Simulation summary

formula & space group & case & theory & result \\
\hline
elemental fluorine & Fmmm & at 3 gigapascals & LDA & lowest optical phonon frequency at Γ (imaginary shown as negative) -79.51 1/cm \\
WAu$_3$ & Pmmm & - & r2SCAN & lowest optical phonon frequency at Γ (imaginary shown as negative) 49.71 1/cm \\
MoBiAs & Cmc21 & - & PET-MAD-S 1.6 (machine-learned potential) & lowest optical phonon frequency at Γ (imaginary shown as negative) 73.09 1/cm \\
TlCdFBr$_2$ & P2$_1$/m & (001) biaxial strain, ε = +1% & rVV10 & lowest optical phonon frequency at Γ (imaginary shown as negative) 34.49 1/cm \\
Hg2Zn3Se4Te & R3m & - & r2SCAN & lowest optical phonon frequency at Γ (imaginary shown as negative) 16.90 1/cm \\
CaPtWO$_6$ & P312 & - & PET-OMAD-S (machine-learned potential) & lowest optical phonon frequency at Γ (imaginary shown as negative) 107.4 1/cm \\
Fr$_2$ZnF$_5$ & P4/mmm & +2% axial strain along [110] at fixed cross-section & PBEsol & lowest optical phonon frequency at Γ (imaginary shown as negative) 38.32 1/cm \\
HgBiOS & C2 & - & PBEsol & lowest optical phonon frequency at Γ (imaginary shown as negative) 18.07 1/cm; mean clamped-ion dielectric constant 10.29; directionally averaged long-wavelength refractive index 3.208 \\
CsCl-type RhIn & - & (001) biaxial strain, ε = -1% & HSE03 & lowest optical phonon frequency at Γ (imaginary shown as negative) 169.2 1/cm \\
Ga$_2$NAs & P$\bar{4}$m2 & in the Ga$_2$NP lattice & r2SCAN & lowest optical phonon frequency at Γ (imaginary shown as negative) 59.92 1/cm \\
ScMn2Si2 & I4/mmm & - & MACE-MPA-0 (machine-learned potential) & lowest optical phonon frequency at Γ (imaginary shown as negative) 154.9 1/cm \\
Zr$_2$HfGa$_5$ & I4mm & - & PBEsol & lowest optical phonon frequency at Γ (imaginary shown as negative) 54.13 1/cm \\